DFT results

Task: estimate the r2SCAN meta-GGA result for Ag2Mn2InS6 [C2/m].
Answer: maximum ρλ over the transport axes 78.9 ×10⁻¹⁶ Ω m² and transport spin polarization 100 %

Task: estimate the r2SCAN meta-GGA result for Zn6Ni6Sc [Immm].
Answer: maximum ρλ over the transport axes 22.5 ×10⁻¹⁶ Ω m²

Task: estimate the r2SCAN meta-GGA result for GaNi2Y [Pmma].
Answer: maximum ρλ over the transport axes 18.1 ×10⁻¹⁶ Ω m²

Task: estimate the r2SCAN meta-GGA result for Zn13Mg3 [Amm2].
Answer: maximum ρλ over the transport axes 8.96 ×10⁻¹⁶ Ω m²

Q: What does r2SCAN meta-GGA give for IrNiCaP2 [I-4m2]?
A: The maximum ρλ over the transport axes is 20.5 ×10⁻¹⁶ Ω m².

Q: What does r2SCAN meta-GGA give for InMg2La3 [P4/mmm]?
A: The maximum ρλ over the transport axes is 21.5 ×10⁻¹⁶ Ω m² and the transport spin polarization is -5 %.

Q: What does r2SCAN meta-GGA give for RuNiSrB2 [I-4m2]?
A: The maximum ρλ over the transport axes is 121 ×10⁻¹⁶ Ω m².

Task: estimate the r2SCAN meta-GGA result for Ti2PdC [Cmcm].
Answer: maximum ρλ over the transport axes 25.2 ×10⁻¹⁶ Ω m²